Computed values

Q: What does HSE06+D3(BJ) give for an O dangling bond (backed by one Al) near the interface of amorphous Al2O3 on monolayer MoS2 (0.3 Å into the amorphous Al2O3 from interface 2) (remark: one site in one model; a metastable level; a nearby site is lower; a lower state of another sort isn't counted; includes a wider rearrangement of the stack; the carrier is trapped on other atoms nearby; not converged with the cell's size; this method missed its lab check)?
A: The defect level (0/-1) above the valence band edge of monolayer MoS2 is 1.33 eV, the transition level below conduction band of monolayer MoS2 (0/-1) is 0.79 eV, the (0/-1) charge transition level above the a-Al2O3 VBM is 2.45 eV and the conduction band minimum of amorphous Al2O3 minus the (0/-1) charge transition level is 2.99 eV.

Q: What does HSE06+D3(BJ) give for an O vacancy near the a-HfO2/monolayer-MoS2 interface (at a depth of 5.2 Å in amorphous HfO2 from interface 1, 4-fold coordinated by Hf) (remark: one site in one model; one charge is only metastable; this method missed its lab check)?
A: The defect level (+1/0) above the valence band edge of monolayer MoS2 is 2.58 eV, the transition level below conduction band of monolayer MoS2 (+1/0) is -0.46 eV, the (+1/0) charge transition level above the a-HfO2 VBM is 3.44 eV and the conduction band minimum of amorphous HfO2 minus the (+1/0) charge transition level is 2.11 eV.

Q: What does r2SCAN+rVV10 give for an O vacancy near the a-SiO2/monolayer-MoS2 interface (at a depth of 1.8 Å in amorphous SiO2 from interface 1, 2-fold coordinated by Si) (remark: one site in one model; includes a wider rearrangement of the stack; not converged with the cell's size; the same calculation in HSE06 missed its lab check)?
A: The defect level (+2/0) above the valence band edge of monolayer MoS2 is 0.24 eV.